Computed values

[r²SCAN+rVV10] amorphous Ge42S58 (remark: a learned potential made the glass): mass per unit volume = 3.242 g cm⁻³, Young's modulus = 25.8 GPa, average coordination number Z = 2.80, average bond length d_avg = 2.288 Å, per-atom formation energy = -0.231 eV atom⁻¹
[r²SCAN+rVV10] glassy Al0.72La0.19Hf0.09O1.39N0.1 (remark: a learned potential made the glass): mass per unit volume = 4.582 g cm⁻³, Young's modulus = 127 GPa, average cation coordination number = 5.06, average bond length d_avg = 2.031 Å, per-atom formation energy = -3.23 eV atom⁻¹